r2SCAN on HSE06 geometries gives the (Al(Si)–Al(Si)) defect complex in tetragonal ZrSiO4 [I41/amd] (charge -1, spin 1/2, about Cs symmetry, nucleus: O with 1 Si at 1.63 Å and 2 Zr at 2.13 to 2.32 Å, 2.79 Å from the atom with the most spin, mean of 2 alike) (remark: this charge is never the stable one; in a test radical the isotropic part was over 25% off the all-electron value) a ¹⁷O isotropic hyperfine coupling constant of -5.86 MHz and an anisotropic part b of the ¹⁷O hyperfine interaction (A∥ = a_iso + 2b) of -6.40 MHz.